DFT results

## C12H12I4CuN2 (P-1)
optB88-vdW results
remark: doubtful: a missing or small moment may come from starting with too little spin, or none
density of states within about 0.4 eV of the Fermi level: 0.126 states/eV per atom

## Pd3NiSn2Sb6 (R-3), +1.5% biaxial strain parallel to (10-10), zero out-of-plane strain
BEEF-vdW results
density of states within about 0.4 eV of the Fermi level: 0.450 states/eV per atom